DFT results

InGaZnO₄ in the amorphous phase, O atom (of a hydroxyl; neighbours Ga at 2.02 Å (which has 6 O), In at 2.23 Å (5 O), In at 2.48 Å (5 O); H at 0.981 Å; 0.98 Å from the defect) at interstitial H (charge +1; as a hydroxyl; nearest metals In at 2.3 Å, Ga at 2.4 Å, In at 2.5 Å, Ga at 2.6 Å and Ga at 2.9 Å), 1 eV broadening, energy scale calibrated to ZnO's measured peak / r2SCAN with half a core hole (remark: such values missed their lab check; a learned potential made the glass) / onset of the O K-edge absorption (where the cross-section reaches 0.25 Mb) 533.42 eV / centroid of the O K-edge absorption (over 528 to 548 eV) 540.06 eV / peak energy of the O K-edge absorption (1st of 3 peaks) 534.4 eV / peak energy of the O K-edge absorption (2nd of 3 peaks) 537.0 eV / peak energy of the O K-edge absorption (3rd of 3 peaks) 540.3 eV
amorphous In-Ga-Zn oxide (In:Ga:Zn = 3:1:2), O atom (neighbours Ga at 1.84 Å (which has 4 O), Zn at 1.94 Å (5 O), In at 2.33 Å (5 O), In at 2.36 Å (6 O)), defect-free, quenched sample 2, 1 eV broadening, energy scale calibrated to ZnO's measured peak / r2SCAN with half a core hole (remark: such values missed their lab check; a learned potential made the glass) / onset of the O K-edge absorption (where the cross-section reaches 0.25 Mb) 532.09 eV / centroid of the O K-edge absorption (over 528 to 548 eV) 538.90 eV / peak energy of the O K-edge absorption (1st of 4 peaks) 533.6 eV / peak energy of the O K-edge absorption (2nd of 4 peaks) 535.3 eV / peak energy of the O K-edge absorption (3rd of 4 peaks) 538.8 eV / peak energy of the O K-edge absorption (4th of 4 peaks) 547.0 eV
amorphous oxide with a metal composition of In:Ga:Zn = 4:2:3, O atom (neighbours Zn at 1.95 Å (which has 4 O), Zn at 1.97 Å (5 O), In at 2.29 Å (6 O), In at 2.52 Å (5 O)), defect-free, quenched sample 4, 1 eV broadening, energy scale calibrated to ZnO's measured peak / r2SCAN with a full core hole (remark: such values missed their lab check; a learned potential made the glass) / onset of the O K-edge absorption (where the cross-section reaches 0.25 Mb) 531.37 eV / centroid of the O K-edge absorption (over 528 to 548 eV) 538.10 eV / peak energy of the O K-edge absorption (1st of 2 peaks) 533.7 eV / peak energy of the O K-edge absorption (2nd of 2 peaks) 535.9 eV
amorphous oxide with a metal composition of In:Ga:Zn = 1:1:4, O atom (neighbours Ga at 1.90 Å (which has 5 O), In at 2.10 Å (6 O), Zn at 2.11 Å (4 O), Zn at 2.20 Å (4 O); 2.79 Å from the defect) at an O vacancy (charge 0; the missing O was bonded to 1 Ga and 3 Zn; nearest metals Zn at 1.5 Å, Ga at 1.6 Å, Zn at 2.2 Å, Zn at 2.6 Å and Zn at 2.8 Å), 1 eV broadening, energy scale calibrated to ZnO's measured peak / r2SCAN with a full core hole (remark: such values missed their lab check; a learned potential made the glass; includes a lasting rearrangement of the glass) / onset of the O K-edge absorption (where the cross-section reaches 0.25 Mb) 532.05 eV / centroid of the O K-edge absorption (over 528 to 548 eV) 538.75 eV / peak energy of the O K-edge absorption (1st of 3 peaks) 533.6 eV / peak energy of the O K-edge absorption (2nd of 3 peaks) 540.5 eV / peak energy of the O K-edge absorption (3rd of 3 peaks) 545.7 eV
amorphous indium zinc oxide with an atomic In:Zn ratio of 1:3, O atom (neighbours Zn at 1.84 Å (which has 3 O), Zn at 2.01 Å (4 O), Zn at 2.08 Å (4 O), Zn at 2.35 Å (5 O); 3.54 Å from the defect) at an O vacancy (charge +2; the missing O was bonded to 1 In and 3 Zn; nearest metals In at 2.1 Å, Zn at 2.3 Å, Zn at 2.7 Å, Zn at 3.1 Å and Zn at 3.2 Å), 1 eV broadening, energy scale calibrated to ZnO's measured peak / r2SCAN with half a core hole (remark: such values missed their lab check; a learned potential made the glass) / onset of the O K-edge absorption (where the cross-section reaches 0.25 Mb) 530.95 eV / centroid of the O K-edge absorption (over 528 to 548 eV) 538.50 eV / peak energy of the O K-edge absorption (1st of 3 peaks) 535.0 eV / peak energy of the O K-edge absorption (2nd of 3 peaks) 541.0 eV / peak energy of the O K-edge absorption (3rd of 3 peaks) 544.9 eV
amorphous oxide with a metal composition of In:Ga:Zn = 2:2:1, O atom (neighbours Ga at 1.85 Å (which has 4 O), Ga at 1.87 Å (5 O), Ga at 2.07 Å (5 O)), defect-free, quenched sample 3, 1 eV broadening, energy scale calibrated to ZnO's measured peak / r2SCAN with a full core hole (remark: such values missed their lab check; a learned potential made the glass) / onset of the O K-edge absorption (where the cross-section reaches 0.25 Mb) 532.56 eV / centroid of the O K-edge absorption (over 528 to 548 eV) 538.60 eV / peak energy of the O K-edge absorption (1st of 4 peaks) 534.8 eV / peak energy of the O K-edge absorption (2nd of 4 peaks) 538.3 eV / peak energy of the O K-edge absorption (3rd of 4 peaks) 540.4 eV / peak energy of the O K-edge absorption (4th of 4 peaks) 545.7 eV
amorphous oxide with a metal composition of In:Ga:Zn = 4:1:1, O atom (neighbours Ga at 1.84 Å (which has 5 O), In at 2.06 Å (6 O), In at 2.17 Å (6 O)), defect-free, quenched sample 2, 1 eV broadening, energy scale calibrated to ZnO's measured peak / LAK with a full core hole on r2SCAN geometries (remark: such values missed their lab check; a learned potential made the glass) / onset of the O K-edge absorption (where the cross-section reaches 0.25 Mb) 532.02 eV / centroid of the O K-edge absorption (over 528 to 548 eV) 538.47 eV / peak energy of the O K-edge absorption (1st of 3 peaks) 534.6 eV / peak energy of the O K-edge absorption (2nd of 3 peaks) 536.9 eV / peak energy of the O K-edge absorption (3rd of 3 peaks) 547.1 eV
amorphous oxide with a metal composition of In:Ga:Zn = 5:1:6, O atom (neighbours Zn at 2.12 Å (which has 4 O), In at 2.13 Å (5 O), In at 2.16 Å (5 O), Zn at 2.17 Å (5 O); 2.27 Å from the defect) at an O vacancy (charge +2; the missing O was bonded to 1 In and 3 Zn; nearest metals Zn at 2.0 Å, In at 2.3 Å, Zn at 2.4 Å, Zn at 2.5 Å and In at 3.6 Å), 1 eV broadening, energy scale calibrated to ZnO's measured peak / r2SCAN with half a core hole (remark: such values missed their lab check; a learned potential made the glass) / onset of the O K-edge absorption (where the cross-section reaches 0.25 Mb) 530.98 eV / centroid of the O K-edge absorption (over 528 to 548 eV) 538.19 eV / peak energy of the O K-edge absorption (1st of 5 peaks) 533.0 eV / peak energy of the O K-edge absorption (2nd of 5 peaks) 537.0 eV / peak energy of the O K-edge absorption (3rd of 5 peaks) 539.2 eV / peak energy of the O K-edge absorption (4th of 5 peaks) 543.2 eV
amorphous In-Ga-Zn oxide (In:Ga:Zn = 10:1:1), O atom (neighbours In at 2.05 Å (which has 4 O), In at 2.05 Å (5 O), In at 2.07 Å (5 O)), defect-free, quenched sample 3, 1 eV broadening, energy scale calibrated to ZnO's measured peak / r2SCAN with half a core hole (remark: such values missed their lab check; a learned potential made the glass) / onset of the O K-edge absorption (where the cross-section reaches 0.25 Mb) 531.16 eV / centroid of the O K-edge absorption (over 528 to 548 eV) 538.35 eV / peak energy of the O K-edge absorption (1st of 3 peaks) 532.6 eV / peak energy of the O K-edge absorption (2nd of 3 peaks) 535.5 eV / peak energy of the O K-edge absorption (3rd of 3 peaks) 538.8 eV
amorphous oxide with a metal composition of In:Ga:Zn = 1:2:1, O atom (neighbours Ga at 1.90 Å (which has 4 O), Zn at 1.90 Å (4 O), In at 2.10 Å (6 O), In at 2.47 Å (6 O)), defect-free, quenched sample 3, 1 eV broadening, energy scale calibrated to ZnO's measured peak / LAK with a full core hole on r2SCAN geometries (remark: such values missed their lab check; a learned potential made the glass) / onset of the O K-edge absorption (where the cross-section reaches 0.25 Mb) 532.25 eV / centroid of the O K-edge absorption (over 528 to 548 eV) 538.72 eV / peak energy of the O K-edge absorption (1st of 2 peaks) 534.1 eV / peak energy of the O K-edge absorption (2nd of 2 peaks) 539.6 eV
amorphous Ga2O3, O atom (neighbours Ga at 1.94 Å (which has 5 O), Ga at 1.97 Å (4 O), Ga at 2.03 Å (6 O), Ga at 2.06 Å (5 O)), defect-free, quenched sample 2, 1 eV broadening, energy scale calibrated to ZnO's measured peak / r2SCAN with half a core hole (remark: such values missed their lab check; a learned potential made the glass) / onset of the O K-edge absorption (where the cross-section reaches 0.25 Mb) 533.14 eV / centroid of the O K-edge absorption (over 528 to 548 eV) 539.43 eV / peak energy of the O K-edge absorption (1st of 3 peaks) 535.7 eV / peak energy of the O K-edge absorption (2nd of 3 peaks) 539.9 eV / peak energy of the O K-edge absorption (3rd of 3 peaks) 543.7 eV
amorphous indium zinc oxide with an atomic In:Zn ratio of 1:1, O atom (neighbours In at 2.10 Å (which has 6 O), In at 2.18 Å (5 O), In at 2.20 Å (6 O), In at 2.22 Å (6 O)), defect-free, quenched sample 1, 1 eV broadening, energy scale calibrated to ZnO's measured peak / r2SCAN with half a core hole (remark: such values missed their lab check; a learned potential made the glass) / onset of the O K-edge absorption (where the cross-section reaches 0.25 Mb) 531.21 eV / centroid of the O K-edge absorption (over 528 to 548 eV) 538.39 eV / peak energy of the O K-edge absorption (1st of 2 peaks) 533.8 eV / peak energy of the O K-edge absorption (2nd of 2 peaks) 538.8 eV
amorphous oxide with a metal composition of In:Ga:Zn = 5:1:3, O atom (neighbours In at 2.05 Å (which has 5 O), In at 2.10 Å (6 O), In at 2.12 Å (6 O)), defect-free, quenched sample 3, 1 eV broadening, energy scale calibrated to ZnO's measured peak / LAK with a full core hole on r2SCAN geometries (remark: such values missed their lab check; a learned potential made the glass) / onset of the O K-edge absorption (where the cross-section reaches 0.25 Mb) 531.25 eV / centroid of the O K-edge absorption (over 528 to 548 eV) 538.35 eV / peak energy of the O K-edge absorption (1st of 3 peaks) 533.2 eV / peak energy of the O K-edge absorption (2nd of 3 peaks) 536.4 eV / peak energy of the O K-edge absorption (3rd of 3 peaks) 539.2 eV
amorphous oxide with a metal composition of In:Ga:Zn = 3:1:1, O atom (neighbours Ga at 1.87 Å (which has 5 O), In at 2.13 Å (5 O), In at 2.16 Å (6 O), In at 2.51 Å (6 O)), defect-free, quenched sample 2, 1 eV broadening, energy scale calibrated to ZnO's measured peak / r2SCAN with a full core hole (remark: such values missed their lab check; a learned potential made the glass) / onset of the O K-edge absorption (where the cross-section reaches 0.25 Mb) 532.19 eV / centroid of the O K-edge absorption (over 528 to 548 eV) 538.34 eV / peak energy of the O K-edge absorption (1st of 3 peaks) 533.9 eV / peak energy of the O K-edge absorption (2nd of 3 peaks) 538.3 eV / peak energy of the O K-edge absorption (3rd of 3 peaks) 546.2 eV
amorphous indium gallium oxide with an atomic In:Ga ratio of 1:1, O atom (neighbours Ga at 1.84 Å (which has 4 O), In at 2.03 Å (5 O), In at 2.21 Å (6 O)), defect-free, quenched sample 2, rearranged to a lower form, 1 eV broadening, energy scale calibrated to ZnO's measured peak / r2SCAN with a full core hole (remark: such values missed their lab check; a learned potential made the glass) / onset of the O K-edge absorption (where the cross-section reaches 0.25 Mb) 531.79 eV / centroid of the O K-edge absorption (over 528 to 548 eV) 538.29 eV / peak energy of the O K-edge absorption (1st of 2 peaks) 535.4 eV / peak energy of the O K-edge absorption (2nd of 2 peaks) 544.8 eV
amorphous oxide with a metal composition of In:Ga:Zn = 1:3:6, O atom (neighbours Ga at 1.90 Å (which has 4 O), Zn at 1.99 Å (4 O), Zn at 2.02 Å (4 O), Zn at 2.10 Å (5 O)), defect-free, quenched sample 4, 1 eV broadening, energy scale calibrated to ZnO's measured peak / r2SCAN with a full core hole (remark: such values missed their lab check; a learned potential made the glass) / onset of the O K-edge absorption (where the cross-section reaches 0.25 Mb) 532.37 eV / centroid of the O K-edge absorption (over 528 to 548 eV) 538.70 eV / peak energy of the O K-edge absorption (1st of 3 peaks) 535.2 eV / peak energy of the O K-edge absorption (2nd of 3 peaks) 538.1 eV / peak energy of the O K-edge absorption (3rd of 3 peaks) 542.1 eV
amorphous oxide with a metal composition of In:Ga:Zn = 1:1:2, O atom (of a hydroxyl; neighbours In at 2.17 Å (which has 5 O), Zn at 2.26 Å (6 O), In at 2.27 Å (5 O); H at 0.971 Å; 0.97 Å from the defect) at interstitial H (charge +1; as a hydroxyl; nearest metals In at 2.5 Å, In at 2.6 Å, Zn at 2.7 Å, In at 2.8 Å and Zn at 2.8 Å), 1 eV broadening, energy scale calibrated to ZnO's measured peak / r2SCAN with a full core hole (remark: such values missed their lab check; a learned potential made the glass) / onset of the O K-edge absorption (where the cross-section reaches 0.25 Mb) 533.20 eV / centroid of the O K-edge absorption (over 528 to 548 eV) 539.04 eV / peak energy of the O K-edge absorption (1st of 2 peaks) 535.0 eV / peak energy of the O K-edge absorption (2nd of 2 peaks) 538.3 eV
amorphous oxide with a metal composition of In:Ga:Zn = 1:3:2, O atom (neighbours Ga at 1.88 Å (which has 4 O), Ga at 1.90 Å (4 O), Ga at 1.99 Å (5 O); 3.3 Å from the defect) at an O vacancy (charge +2; the missing O was bonded to 1 In, 1 Ga and 1 Zn; nearest metals Zn at 2.4 Å, In at 2.5 Å, Ga at 2.8 Å, Zn at 3.1 Å and Zn at 3.3 Å), 1 eV broadening, energy scale calibrated to ZnO's measured peak / LAK with a full core hole on r2SCAN geometries (remark: such values missed their lab check; a learned potential made the glass) / onset of the O K-edge absorption (where the cross-section reaches 0.25 Mb) 532.42 eV / centroid of the O K-edge absorption (over 528 to 548 eV) 538.67 eV / peak energy of the O K-edge absorption (1st of 3 peaks) 534.6 eV / peak energy of the O K-edge absorption (2nd of 3 peaks) 540.4 eV / peak energy of the O K-edge absorption (3rd of 3 peaks) 542.5 eV
amorphous In-Ga oxide (In:Ga = 3:1), O atom (neighbours Ga at 1.85 Å (which has 4 O), In at 2.19 Å (5 O), In at 2.21 Å (6 O), In at 2.34 Å (5 O)), defect-free, quenched sample 3, 1 eV broadening, energy scale calibrated to ZnO's measured peak / r2SCAN with a full core hole (remark: such values missed their lab check; a learned potential made the glass) / onset of the O K-edge absorption (where the cross-section reaches 0.25 Mb) 532.13 eV / centroid of the O K-edge absorption (over 528 to 548 eV) 538.35 eV / peak energy of the O K-edge absorption (1st of 3 peaks) 533.9 eV / peak energy of the O K-edge absorption (2nd of 3 peaks) 537.0 eV / peak energy of the O K-edge absorption (3rd of 3 peaks) 538.6 eV
amorphous In-Ga-Zn oxide (In:Ga:Zn = 2:1:1), O atom (of a hydroxyl; neighbours Ga at 1.87 Å (which has 4 O), Ga at 1.94 Å (6 O); H at 1.007 Å; 1.01 Å from the defect) at interstitial H (charge +1; as a hydroxyl; nearest metals Ga at 2.3 Å, In at 2.4 Å, Ga at 2.5 Å, Ga at 2.8 Å and In at 3.0 Å), 1 eV broadening, energy scale calibrated to ZnO's measured peak / LAK with a full core hole on r2SCAN geometries (remark: such values missed their lab check; a learned potential made the glass) / onset of the O K-edge absorption (where the cross-section reaches 0.25 Mb) 534.36 eV / centroid of the O K-edge absorption (over 528 to 548 eV) 540.15 eV / peak energy of the O K-edge absorption (1st of 2 peaks) 537.8 eV / peak energy of the O K-edge absorption (2nd of 2 peaks) 539.6 eV